DFT results

When Y6CoBr10 in P-1 is calculated with r2SCAN+rVV10, the average QTAIM atomic volume of Y is 16.3 Å³, the average QTAIM atomic volume of Co is 31.4 Å³ and the average QTAIM atomic volume of Br is 38.0 Å³. When CuNbS3 in Cmcm is calculated with r²SCAN, the average QTAIM atomic volume of Cu is 12.3 Å³, the average QTAIM atomic volume of Nb is 11.8 Å³ and the average QTAIM atomic volume of S is 19.6 Å³. We ran r2SCAN+rVV10 on C2H5N3S2 in P21 and found that its average QTAIM atomic volume of C is 6.8 Å³, its average QTAIM atomic volume of H is 3.0 Å³, its average QTAIM atomic volume of N is 14.4 Å³ and its average QTAIM atomic volume of S is 28.9 Å³. We ran r²SCAN on Pu2TcIn in P4/mmm and found that its average QTAIM atomic volume of Pu is 21.9 Å³, its average QTAIM atomic volume of Tc is 20.1 Å³ and its average QTAIM atomic volume of In is 27.1 Å³. When Ni7P3 in R-3 is calculated with r²SCAN, the average QTAIM atomic volume of Ni is 10.4 Å³ and the average QTAIM atomic volume of P is 12.9 Å³. When Sc6RhSe2 in P-62m is calculated with r²SCAN, the average QTAIM atomic volume of Sc is 14.0 Å³, the average QTAIM atomic volume of Rh is 36.4 Å³ and the average QTAIM atomic volume of Se is 29.8 Å³. We ran r²SCAN on HoPtGe in Pnma and found that its average QTAIM atomic volume of Ho is 15.3 Å³, its average QTAIM atomic volume of Pt is 24.3 Å³ and its average QTAIM atomic volume of Ge is 17.5 Å³. We ran r²SCAN on CaLa8Rh4 in C2/m and found that its average QTAIM atomic volume of Ca is 43.9 Å³, its average QTAIM atomic volume of La is 33.4 Å³ and its average QTAIM atomic volume of Rh is 33.8 Å³.